DFT results

Compound & Space group & Method & Remark & Energy of mixing from NaS and LiS in the P-62m structure [meV/atom] \\
\hline
NaLi₅S₆ & Amm2, orthorhombic & GGA-PBE & doubtful: it includes the strain energy of another functional's geometry & 20.45 \\